We ran transition-state theory on rev-vdW-DF2//r2SCAN+rVV10 on the reaction [C6H4N3]* + Ru(tmm)(CO)3 → [C6H4N3]Ru(tmm)(CO)2* + CO (Ru(tmm)(CO)3 = tricarbonyl(trimethylenemethane)ruthenium) at a full inhibitor layer of benzotriazole (bound by benzotriazole → C6H4N3* + ½ H2; 4.7 per nm²), less one molecule per cell, on bare Cu(111) (1.48 nm² cell, gas at 10 Pa) (remark: not checked against measurements; with estimated vibrations) and found that its kB T² d ln k/dT for the reaction from the adsorbed state at 250 °C is 2.31 eV, its log10[k(250 °C)/s⁻¹] for the adsorbed precursor state reacting is -9.3, its log10(k_−1/s⁻¹) for the reverse step at 250 °C is 2.4, its Arrhenius desorption energy E_des of the gaseous product, T = 250 °C is 0.74 eV, its log10[k_des(product) (s⁻¹)] at 250 °C is 6.9 and its decadic logarithm of the reaction probability per incident molecule at 250 °C is -23.4.
When CCCCC adsorbed on Al-terminated θ-CuAl2(001) is calculated with rev-vdW-DF2 (remark: the surface itself rearranges), the shortest C–Al bond length between adsorbate and surface is 2.01 Å and the d_max(C-C) within the adsorbate is 1.33 Å.